Simulation summary

Compound, Symmetry, Case, Method, Remark, Result
PtGe2, -, "(100) film, about 12 Å thick, with Al for the outermost Ge", DFT (LDA), -, density of states within about 0.2 eV of the Fermi energy 0.527 states/eV per atom
NaLi3Nb4O12, R3, -, DFT-PBEsol, doubtful, orientationally averaged effective hole mass (harmonic average) 2.589 m_e
AlZnV2 (110), "P4/mmm, #123", 5.5 Å film, DFT-PBE, -, specific surface energy 2.13 J/m2
AlGa3Sb4, "P3m1, #156", "As(Sb) defect (site 1 of 4), 1 in 16", DFT-r2SCAN, -, ΔE_sub -0.21 eV
WSTe, "P-6m2, #187", "V(W)^0 defect (next to 6 Te), under -1.2% of biaxial strain in the (0001) plane, 24-atom cell, from the pure elements", DFT-r2SCAN, doubtful: it includes the strain energy of another functional's geometry, formation energy 1.98 eV
Fe2CsAs2 (101), "I4/mmm, #139", 7.2 Å film, DFT-r2SCAN, -, net magnetic moment μ 0.75 μ_B/atom
Bi2Li9Sb, "Immm, #71", -, SevenNet-l3i5+D3(BJ) (machine-learned potential), -, modulus of rigidity (Hill average) 17.78 GPa; Hill Young's modulus EH 47.04 GPa; highest zone-center phonon frequency of the computed cell 381.8 cm-1; ΔE_mix vs. Fm-3m Li3Bi and Fm-3m Li3Sb 1.286 meV atom⁻¹; polycrystalline Poisson's ratio ν (Hill average) 0.323; polycrystalline longitudinal sound velocity 3.763 km s⁻¹
Ga2CaSb2 (11-20), "R-3m, #166", 6.5 Å film, DFT-PBE, -, mean nearest-neighbour (NN) spacing 2.703 Å; vertical distance between the film's topmost and bottommost nuclei 4.645 Å; minimum nearest-neighbour distance 2.519 Å